| Crystal | Space group | Method | Density [g/cm³] | Mean distance to the nearest neighbour [Å] |
|---|---|---|---|---|
| In2Bi | P63/mmc | DFT (r2SCAN) | 8.391 | 3.222 |